Computed values

- IrCoSi₂ in P2₁, (100) surface, 4.6 Å slab: vdW-DF ionization energy 4.77 eV
- In₂GaAl₃P₆ in P31m: GGA-PBEsol Vickers hardness (empirical estimate) 6.105 GPa, longitudinal speed of sound in a polycrystal 6.106 km/s, transverse speed of sound in a polycrystal 3.362 km/s, elastic Debye temperature 398.7 K
- beta-trisilicon tetranitride in P6₃/m, neutral silicon vacancy (VSi), 28-atom simulation cell: LDA (remark: doubtful: the moment doesn't fit the electron count, so bands are partly filled on this k-mesh) net spin moment of the cell 3.711 μB, largest spin moment on one atom 0.961 μB
- ordered CuGa₀.₅In₀.₅O₂ in P3̄m1, neutral gallium-on-copper antisite (GaCu), 32-atom host supercell, chemical potentials taken from the elemental phases: LDA (remark: doubtful: it includes the strain energy of another functional's geometry) defect formation energy -0.34 eV
- ordered InP₀.₆As₀.₄ in Cm, neutral phosphorus vacancy (VP) (site 2 of 2), 30-atom simulation cell: GGA-PBEsol (remark: doubtful) net spin moment of the cell 0.443 μB, largest spin moment on one atom 0.069 μB
- NaLi2Ag2F5 in Imm2: r²SCAN+D3(BJ) (remark: doubtful: it includes the strain energy of another functional's geometry) energy of mixing from Na3Ag2F5 and Li3Ag2F5 in the Immm structure 21.19 meV/atom
- ordered Ga₀.₅Al₀.₅Sb₀.₇₅As₀.₂₅ in R3m: PET-MAD-S 1.6 (machine-learned potential) elastic constant C44 28.67 GPa, highest zone-centre vibration of the computed cell 338.6 cm⁻¹, Poisson's ratio (Hill average) 0.258, Vickers hardness (empirical estimate) 4.772 GPa, longitudinal speed of sound in a polycrystal 4.503 km/s, transverse speed of sound in a polycrystal 2.571 km/s
- Ge₂Sb₂Se₂Te₃ in Cm: GGA-PBEsol volume 28.2 Å³/atom